## thermal (plasma-free) ALD of Mo on Mo(110), MoOF4 + CH3CH2OH chemistry, doses: 10 Pa for 2 s then 100 Pa for 10 s, with 5 s purges
a mean-field microkinetic model on rev-vdW-DF2 (worse than guessing on published processes) results
remark: this model missed its lab check; saturation is unsure, as dense layers rebuild the surface; no growth of Mo, with solid MoO2 favoured; that may be false, as this functional puts deposition too far uphill
net Mo GPC at 200 °C: 0.00 atoms/nm²
net Mo GPC at 300 °C: 0.00 atoms/nm²
net Mo GPC at 400 °C: 0.00 atoms/nm²